Calculated properties

cobalt rhodium silicide (Co₃RhSi₈) (P422, no. 89) | r²SCAN | V/N 12.4 Å³ per atom
LiCa2PSe (P4/mmm), -3% biaxial strain in the (001) plane | PBEsol (remark: doubtful) | mean clamped-ion dielectric constant 7.296 | orientationally averaged refractive index in the long-wavelength limit 2.701
intermetallic TiNiCuAl (P6̄m2, no. 187) | optB88-vdW | V/N 13.7 Å³ per atom
pyrite-type SiN₂, +2% uniaxial strain along [111], other dimensions held | r²SCAN | average nearest-neighbour interatomic distance 1.619 Å | shortest center-to-vertex distance in the N coordination polyhedron 1.476 Å | longest N–X distance (X = first-shell neighbor) 1.485 Å
K2AgIrCl6 (P-3m1), +0.5% uniaxial strain along [1-100] | PBEsol | V/N 27.0 Å³ per atom
BaRhAsO₆ (P312, no. 149), on the lattice of BaRhSbO6 | r²SCAN (remark: without LO-TO splitting) | highest phonon wavenumber at q = 0 (without LO–TO splitting) 669 1/cm
InGa₃P₃Sb (R3m, no. 160) | PBEsol (remark: without LO-TO splitting) | highest phonon wavenumber at q = 0 (without LO–TO splitting) 358 1/cm
ordered ZnS₀.₇₅Te₀.₂₅ (R3m, no. 160), -3% uniaxial strain along [0001] | r²SCAN (remark: without LO-TO splitting) | highest phonon wavenumber at q = 0 (without LO–TO splitting) 347 1/cm
RbKCaSnO₄ (P2/m, no. 10), -3% biaxial strain in the (001) plane | PET-OMat-S (machine-learned potential) | ΔE vs. the undeformed cell 17.49 meV/atom | average in-plane stress (tensile positive) -6.160 GPa
Bi4SeTe5 (C2/m) | PET-OMat-S (machine-learned potential) | lowest zone-center optical phonon frequency (negative if imaginary) -31.14 1/cm
fluorite-type SrF₂, started as fluorite | PET-OMAD-S (machine-learned potential) | incompressibility 74 GPa [expt.: bulk modulus 70.09 GPa (fluorite, 298 K, isothermal, ultrasonic pulse)]
KLaTl2I6 (R3) | HSE06 | calculated E_g^dir 4.051 eV
GaAl₅P₃Sb₃ (Pmm2, no. 25) | PET-OMAD-S (machine-learned potential) | formation energy -0.30 eV per atom
mercury indium bismuth selenide (HgInBiSe) (R3m, no. 160) | r²SCAN | formation energy -0.17 eV per atom
Cd₃S₂Se (R3m, no. 160) | HSE06 | calculated E_g^dir 1.726 eV
yttrium aluminum vanadium oxide (YAlV₂O₈) (I4̄, no. 82) | r²SCAN | V/N 10.5 Å³ per atom